Simulation summary

Within ωB97X-D3(BJ), the reactant complex of the gas-phase protolysis RuOF4 + (CH3)2NNH2 → RuO(CH3N(CH3)NH)F3 + HF (singlet) is found to have an interatomic distance R(Ru-F) for the bond cleaved during the reaction of 1.88 Å, a Mayer bond order of the Ru–F bond broken in the reaction of 0.73, an interatomic distance R(H-N) for the bond cleaved during the reaction of 1.02 Å, a Mayer bond order of the H–N bond broken in the reaction of 0.97, a Ru–N distance (bond formed in the reaction) of 2.18 Å and a bond order (Mayer) of the Ru–N bond formed on going from reactants to products of 0.61.
Within ωB97X-D3(BJ), the protolysis transition state (RuF5 + (CH3)3CNH2 → Ru((CH3)3CNH)F4 + HF, gas phase) (doublet reaction channel) (remark: spin-contaminated) is found to have a r_Ru–F (breaking bond) of 2.19 Å, an order of the breaking ruthenium-fluorine bond from Mayer analysis of 0.42, a r_H–N (breaking bond) of 1.45 Å, an order of the breaking hydrogen-nitrogen bond from Mayer analysis of 0.25, a length of the developing ruthenium–nitrogen bond of 1.93 Å and a BO_Mayer(Ru–N) of the forming bond of 0.94.